* monoclinic B3AlN2As2 in Cm, no. 8: hybrid DFT (HSE06) cell volume per atom 11 Å3/atom
* cubic SnNi2Zr in Fm-3m, no. 225, using the NbNi2Sn cell parameters: optB86b-vdW mean density of states in a window of roughly ±0.2 eV centred on E_F 0.551 states/eV per atom, mean carrier speed at the Fermi energy 3.794 10⁵ m/s, maximum local spin moment 0.000 Bohr magnetons
* rhombohedral MgP3 in R-3m, no. 166, using the AlP3 cell parameters: DFT (LDA) mean density of states in a window of roughly ±0.2 eV centred on E_F 0.356 states/eV per atom
* Li3AsSe3S in Cm, on the lattice of Li3SbSe3S: GW (G0W0 from HSE06) calculated minimum direct band gap 3.463 eV